Calculated properties

At the DFT-r2SCAN level, interstitial O in amorphous In-Ga-Zn-O with an In:Ga:Zn atomic ratio of 1:1:2 (charge -2, as an oxide ion, with O bonded to Zn at 1.90 Å, Zn at 1.95 Å, Zn at 2.00 Å, In at 2.27 Å) (remark: a learned potential made the glass) shows a maximum harmonic wavenumber ν̃_max of the defect atoms, host held fixed of 614 cm-1 and a Bader charge of that O of -1.31 e.

At the harmonic transition-state theory on rev-vdW-DF2 level, the reaction Al(acac)I* → AlI* + acac* on Al/Rh-terminated RhAl(110) (acac: acetylacetonate) (remark: this method missed its lab check on barriers) shows a log10 of the backward rate constant in site⁻¹ s⁻¹ at 300 °C and unit coverages of 9.1.